DFT results

1. orthorhombic Zn2BeS3 (Imm2): r2SCAN+rVV10 net magnetic moment μ 0.00 μ_B/atom
2. trigonal PbSb2O6 (P-31m), face: (0 0 1): r2SCAN Wulff-shape surface energy Σγ_hkl A_hkl/ΣA_hkl 0.72 J m⁻², surface area fraction of the dominant form on the equilibrium crystal shape 41 %, flatness of the minimum-surface-energy crystal shape 2.3, crystal elongation from the Wulff construction 1, equilibrium morphology sphericity 0.84, formation energy E_f of 5 nm NPs -1.458 eV per atom
3. orthorhombic Tb6Ni2Sn (Immm): r2SCAN volume 25.6 Å^3/atom
4. cubic Ba2AlNbO6 (Fm-3m): r2SCAN density 6.42 g/cm^3, decomposition energy (negative if stable) 11 meV atom⁻¹, crystal binding energy relative to isolated atoms 6.33 eV per atom
5. Pd4Pb (I4/m): r2SCAN net magnetic moment μ 0.00 μ_B/atom
6. monoclinic PbOF (C2/c): r2SCAN high-frequency dielectric constant ε_∞ (r2SCAN) 5.40
7. monoclinic Hg2SeS3O14 (010) (Pc): HSE06, with the vacuum from r2SCAN+rVV10 ionization energy I from DFT-HSE06 9.67 eV, EA (HSE06) 5.65 eV
8. F–Si(O)–Si–CH3 dimers at +1% strain: Quantum ESPRESSO (PBE, equivalent core) O 1s binding energy shift -1.23 eV, shift in 2p binding energy of the Si atom on the left 1.44 eV, right-atom Si 2p BE shift 0.08 eV
9. GaAs, doped with 10^18.8 cm⁻³ Zn, grown at 600 °C with anion share 0.33 and 10^−1 bar of hydrogen, annealed at 475 °C: HSE (33% exact exchange) defect energies in mass action log10 p (cm^-3) 18.80, supersaturation expressed as a chemical potential difference -0.187 eV
10. Mg-doped GaP (1×10¹³ cm⁻³) under +0.45% strain: effective-mass theory with HSE06 parameters and dopant level (remark: the next with an even envelope) energy gap to the next level 25.9 meV
11. KCuS (Pnma): r2SCAN density 2.54 g/cm^3, decomposition energy (negative if stable) -7 meV atom⁻¹, crystal binding energy relative to isolated atoms 3.43 eV per atom
12. orthorhombic LaTi2Rh (Cmcm): r2SCAN volume 21.5 Å^3/atom